Calculated properties

ZrMoS₄ (space group No. 187) (+1.6% [0001] uniaxial strain) was studied in PBE+D3(BJ), where its length of lattice vector a equals 3.334 angstrom, its cell length c equals 12.21 angstrom, its ρ equals 4.455 g/cm3, its mean distance to the closest neighbouring atom equals 2.485 angstrom, its shortest center-to-vertex distance in the Zr coordination polyhedron equals 2.525 angstrom and its longest center-to-vertex distance in the Zr coordination polyhedron equals 2.525 angstrom.
Within TPSS, Sc₃Fe₂Si₃ (space group No. 63) (shear strain of +1.12% between the [100] and [010] directions) is found to have a density of states within about 0.4 eV of the Fermi energy of 0.599 states/eV per atom.
Within MS2, a nanosheet of SnTe₂ is found to have an electron work function of 5.24 eV.
Within PBEsol+D3(BJ), Sn₂Zn₃O₅ (space group No. 160) (remark: doubtful: it includes the strain energy of another functional's geometry) is found to have a formation energy per atom of -1.23 eV per atom.
TaTi2VSi4 (space group Pmmm) was studied in PET-OMat-S (machine-learned potential), where its Hill-averaged shear modulus G_H equals 54.70 GPa and its E_VRH equals 146.4 GPa.
Within PBE+U, K₃V₃O₈ (space group No. 164) is found to have a highest spin moment of any atom of 1.830 μB.
Co2NiIn3 (space group P-3m1) was studied in PET-OMat-S (machine-learned potential), where its elastic modulus C44 equals 34.41 GPa, its Poisson's ratio (Hill) equals 0.345, its longitudinal sound velocity v_l (polycrystalline) equals 4.263 km s⁻¹, its polycrystalline shear wave velocity equals 2.075 km s⁻¹ and its θ_D from the mean sound velocity equals 278.9 K.
GaInNSb (space group No. 160) was studied in rev-vdW-DF2, where its ρ equals 6.591 g/cm3, its mean distance to the closest neighbouring atom equals 2.237 angstrom, its length of lattice vector a equals 3.210 angstrom, its cell length c equals 27.13 angstrom and its mean first-shell distance ⟨R⟩ for the In site equals 2.283 angstrom.
MgZnW₂O₈ (space group No. 3) (at 4 GPa) was studied in DFT (PBE), where its average volume per atom equals 11.0 A^3/atom.
Within PET-OMat-S (machine-learned potential), MnFeCoNi₉ (space group No. 38) is found to have a Hill-averaged shear modulus G_H of 91.74 GPa and an E_VRH of 234.7 GPa.
Within PBE+D3(BJ), InB₅N₄P₂ (space group No. 38) is found to have a formation energy per atom of 0.01 eV per atom.
Al₂AsSb (space group No. 156) was studied in r2SCAN meta-GGA, where its bulk modulus equals 64 GPa.